Computed values

RPBE//rev-vdW-DF2 run on Hf(NH₂)Cl* → Hf(NH₂)* + Cl* on Hf/N-terminated HfN(100) (remark: this method puts whole depositions too far uphill; the program warned about an electronic state) finished: reaction energy (each species adsorbed separately) = 0.86 eV
RPBE//rev-vdW-DF2 run on dissociation step Al(CH₃CH(CH₂)CH₃)3Cl(ad) → Al(CH₃CH(CH₂)CH₃)3(ad) + Cl(ad) on the Al/Ni-terminated NiAl(110) slab (remark: this method puts whole depositions too far uphill) finished: reaction energy (each species adsorbed separately) = 0.07 eV
rev-vdW-DF2//r2SCAN+rVV10 run on pristine C54-TiSi₂(001), reaction MoOF4 → MoOF3* + F*, supercell area of 1.57 nm² (remark: not checked against measurements; its electronic state is in doubt; other bonds change too; the slab has a lower form) finished: reaction energy (from the separated reactants to the adsorbed products) = -5.27 eV
r2SCAN+rVV10//rev-vdW-DF2 run on formation of Ru(CH₃C(O)CHC(CH₂)O)(acac)2* + OH* from Ru(acac)3* + O* over Ru(101̄5), acac: acetylacetonate (remark: this method puts whole depositions too far uphill) finished: reaction energy (each species adsorbed separately) = -0.46 eV
rev-vdW-DF2 run on surface reaction H₂_ads + I_ads → HI_ads + H_ads on Cu(111) (remark: not checked against measurements) finished: reaction energy (each species adsorbed separately) = 1.22 eV
r2SCAN+rVV10//rev-vdW-DF2 run on reaction (MeCp)* + O* → cyclo[C(CH2)CHCHCHCH]* + OH* on Ir(111) (remark: not checked against measurements) finished: reaction energy (each species adsorbed separately) = -0.33 eV
r2SCAN+rVV10//rev-vdW-DF2 run on surface reaction cyclo[CH₂CH₂CH₂CHCH](ads) → cyclo[CH₂CH₂CHCHCH](ads) + H(ads) on Rh(111) (remark: not checked against measurements; the slab's lower magnetic state isn't used) finished: reaction energy (each species adsorbed separately) = -0.37 eV
r2SCAN+rVV10//rev-vdW-DF2 run on scission of surface-bound Mo(CO)₂(NO) into surface-bound Mo(CO)₂ and NO on Mo(321) (remark: this method puts whole depositions too far uphill) finished: reaction energy (each species adsorbed separately) = 0.06 eV
rev-vdW-DF2 run on Mo((CH₃)₃CN)(NH₂)* dissociation to Mo(NH₂)* + (CH₃)₃CN* on β-Mo₂N(001) (Mo/N-terminated) (remark: this method puts whole depositions too far uphill; the program warned about an electronic state) finished: reaction energy (each species adsorbed separately) = 1.04 eV
rev-vdW-DF2//r2SCAN+rVV10 run on clean W(110), reaction MoCp2H2 → C10H11Mo* + H* (by C-H scission; MoCp2H2 = bis(cyclopentadienyl)dihydridomolybdenum) at a full inhibitor layer of bis(dimethylamino)dimethylsilane (bound by SiMe2(NMe2)2 → SiC4H12N* + C2H6N*; 1.3 per nm²), supercell area of 1.48 nm² (remark: not checked against measurements; other bonds change too; the inhibitors move aside, over an unknown barrier) finished: reaction energy (from the separated reactants to the adsorbed products) = -0.34 eV
RPBE//rev-vdW-DF2 run on the reaction CH2NH2* → CH2* + NH2* on Al-terminated γ-TiAl(110) (remark: not checked against measurements) finished: reaction energy (each species adsorbed separately) = -0.81 eV
r2SCAN+rVV10//rev-vdW-DF2 run on the reaction CH3NH2* → CH3* + NH2* on Al-terminated Al3Ta(110) (remark: not checked against measurements) finished: reaction energy (each species adsorbed separately) = -0.81 eV
RPBE//r2SCAN+rVV10 run on amorphous Si₃N₄ surface bearing 4.3 fluorine atoms and 4.3 NH groups per square nanometer, etch step (*N)2SiF2 + HF(g) + HF(g) → (*N)SiF3 + *NH + HF(g) (HF breaking the Si-N back bond, with a second HF as the proton's relay; once the site has reacted with 1 HF), central Si with r(Si–F) = 1.58, 1.58 Å and r(Si–N) = 1.72, 1.74 Å before reaction, scissile bond 1.72 Å, A_cell = 1.16 nm² (remark: not checked against measurements; its edge-sharing tetrahedra may be unusually reactive; one patch of a glass that a learned potential made; one site of one small amorphous model; the surface is metastable, as it has a lower form) finished: reaction energy (from the separated reactants to the separated products) = -0.69 eV, reaction energy (from the separated reactants to the adsorbed products, before desorption) = -1.07 eV
RPBE//r2SCAN+rVV10 run on otherwise clean Si(001)-2×1, reaction SiH2* → SiH* + H* (decomposition of an adsorbed fragment; the group's H moves to a surface Si atom that is bonded to its site) bridging neighbouring atoms of two dimers in one row (Si and Ge), 2.36 nm² cell (remark: not checked against measurements) finished: reaction energy (to the product, at the best site found) = -0.54 eV
rev-vdW-DF2 run on dissociation of adsorbed CH₂N into CH₂* and N* on Si-terminated t-MoSi₂(112) (tetragonal) (remark: not checked against measurements; the surface itself rearranges) finished: reaction energy (each species adsorbed separately) = -0.51 eV
rev-vdW-DF2//r2SCAN+rVV10 run on bare Si(001)-2×1 surface, reaction SiH3Cl(g) → SiH3* + Cl* (dissociative adsorption; the two halves go to facing atoms of two dimer rows) at whichever two nearby dimer atoms give the lowest path (bare Si and bare Si), surface supercell of 2.36 nm² (remark: not checked against measurements; a state with two lone dangling bonds may have a lower, spin-polarized form) finished: reaction energy (from the separated reactants to the product) = -1.69 eV
PBE0-D3(BJ) on r2SCAN+rVV10 geometries run on methylated silica glass (SiCOH) with three Si atoms for every two methyl groups (simulation cell Si₂₇C₁₈O₄₅H₅₄), reaction Si-O + HF → Si-F + H-O of one molecule with one Si-O bond, scissile bond 1.64 Å, one site picked for low product energy, Si reaction center bound to 3 O and 1 C, departing O bound to 2 Si at 134° from the scissile bond (remark: the same calculation in r2SCAN+rVV10 missed its lab check on reaction energies; the glass is a bond-switching model) finished: reaction energy (from the free gas and the empty glass, negative if favourable) = -0.68 eV
rev-vdW-DF2//r2SCAN+rVV10 run on geminal-silanol-terminated α-quartz SiO₂(0001) (9.7 OH nm⁻²), etch step (*O)SiF3 + PF5(g) → *OPF4 + SiF4(g) (PF5 breaking the last Si-O back bond; once the site has reacted with 1 HF), in-plane cell area of 1.44 nm² (remark: not checked against measurements; other bonds change too) finished: reaction energy (from the separated reactants to the separated products) = -0.29 eV, reaction energy (from the separated reactants to the adsorbed products, before desorption) = 1.85 eV
rev-vdW-DF2 run on the reaction Co(CH3N(CH2)CH2CH2N(CH3)CH3)* → Co* + CH3N(CH2)CH2CH2N(CH3)CH3* on Si-terminated CoSi2(111) (remark: this method puts whole depositions too far uphill) finished: reaction energy (each species adsorbed separately) = 0.30 eV
optB88-vdW//rev-vdW-DF2 run on reaction Zr(N(CH3)2)4* → Zr(CH3NCH2)(N(CH3)2)3* + H* on Si-terminated ZrSi2(021) (axes c < a < b) (remark: this method puts whole depositions too far uphill) finished: reaction energy (each species adsorbed separately) = -0.71 eV
r2SCAN+rVV10//rev-vdW-DF2 run on CCN_ads → C2_ads + N_ads on aluminum-terminated RuAl(100) (remark: not checked against measurements) finished: reaction energy (each species adsorbed separately) = 0.42 eV
RPBE//rev-vdW-DF2 run on splitting of an adsorbed C₂H₆ molecule into 2 CH₃ adspecies on Al/Sc-terminated Al₃Sc(111) (remark: not checked against measurements) finished: reaction energy (each species adsorbed separately) = 0.49 eV
HSE06-D3(BJ)//r2SCAN+rVV10 run on amorphous Al₂O₃ surface with an OH density of 7.2 nm⁻², reaction Mo(NMe2)4 → Mo(NMe2)3* + NMe2* (with one of the surface's OH pulled off it and onto the Mo in the product's settled form, so that the unit has no bond to the surface; Mo(NMe2)4 = tetrakis(dimethylamido)molybdenum), supercell area of 1.11 nm² (remark: not checked against measurements; a product has no bond to the surface, and might desorb; one patch of a glass that a learned potential made; other bonds change too; the slab has a lower form) finished: reaction energy (from the separated reactants to the adsorbed products, with the surface annealed) = -0.77 eV
rev-vdW-DF2 run on cleavage of oxygen from surface-bound CH₃CCHC(CH₃)O, with CH₃CCHCCH₃ and O both staying adsorbed, on θ-CuAl₂(001) terminated by aluminum (remark: not checked against measurements) finished: reaction energy (each species adsorbed separately) = -1.26 eV
ωB97M-V//r2SCAN+rVV10 run on amorphous Si₂N₂O (1.7 NH₂/nm², 3.4 OH/nm², 3.4 NH/nm²), reaction N-H* + PH3 → N-PH2* + H2, supercell area of 1.18 nm² (remark: not checked against measurements; its edge-sharing tetrahedra may be unusually reactive; one patch of a glass that a learned potential made; the slab has a lower form) finished: reaction energy (from the separated reactants to the adsorbed products) = 0.20 eV, reaction energy (from the separated reactants to the separated products) = 0.27 eV, desorption energy of the gaseous product = 0.08 eV
r2SCAN+rVV10 run on amorphous WO₃, OH coverage 4.1 nm⁻² (native WOx model), reaction Hf(NO3)4 → Hf(NO3)3* + NO3*, supercell area of 1.46 nm² (remark: not checked against measurements; one patch of a glass that a learned potential made) finished: reaction energy (from the separated reactants to the adsorbed products, with the surface annealed) = -1.31 eV
optB88-vdW//rev-vdW-DF2 run on reaction Ni(CH2CHCH2)(Cp)* → Ni(CH2CHCH)(Cp)* + H* on Ni/Si-terminated NiSi(111) (remark: this method puts whole depositions too far uphill) finished: reaction energy (each species adsorbed separately) = -1.52 eV
RPBE//rev-vdW-DF2 run on SiH₂Cl₂(ads) → SiHCl₂(ads) + H(ads) on Si-terminated PtSi(011) (axes b < a < c) (remark: not checked against measurements) finished: reaction energy (each species adsorbed separately) = -1.31 eV
rev-vdW-DF2 run on the reaction Ru(EtCp)2* → Ru(EtCp)* + (EtCp)* on Ru/Si-terminated CsCl-type RuSi(110) (remark: this method puts whole depositions too far uphill) finished: reaction energy (each species adsorbed separately) = -0.88 eV
r2SCAN+rVV10//rev-vdW-DF2 run on reaction TaH2(Cp)* → TaH(Cp)* + H* on N-terminated ε-TaN(10-11) (remark: this method puts whole depositions too far uphill) finished: reaction energy (each species adsorbed separately) = -0.01 eV
HSE06-D3(BJ)//r2SCAN+rVV10 run on amorphous HfO2 with 6.7 OH per nm², reaction O-H* + HfCp2Cl2 → O-Hf(C5H5)Cl2* + CpH (HfCp2Cl2 = dichlorobis(cyclopentadienyl)hafnium) at a full inhibitor layer of butanethiol (bound by BuSH + OH* → C4H9S* + H2O; 3.3 per nm²), less one molecule per cell,, 1.19 nm² cell (remark: not checked against measurements; one patch of a glass that a learned potential made) finished: reaction energy (from the separated reactants to the adsorbed products) = -1.23 eV, reaction energy (from the separated reactants to the separated products) = -0.87 eV
RPBE//rev-vdW-DF2 run on the reaction HCl* → Cl* + H* on Co/Si-terminated CoSi(100) (remark: not checked against measurements) finished: reaction energy (each species adsorbed separately) = -0.89 eV